Simulation summary

formula & space group & case & theory & remark & result \\
\hline
TlBiF4 & P21 & neutral F vacancy (site 2 of 4), 24-atom supercell, elemental reference states & AM05 & doubtful: it includes the strain energy of another functional's geometry & defect formation energy 4.4 eV \\
(111)-oriented AuCu3-type LaPd3 surface & - & 7.3 Å slab & PBE & - & nearest-neighbor distance averaged over all atoms 2.919 Å; slab thickness d between the centres of the outermost atoms 5.125 Å; shortest interatomic contact 2.900 Å \\
(110)-oriented ZnCdO2 surface & P4/mmm & 6.9 Å slab & PBEsol+D4 & - & calculated band-gap energy 0.0 eV \\
Mo3WS8 & - & 2D sheet & optB86b-vdW & - & electron affinity 4.4 eV \\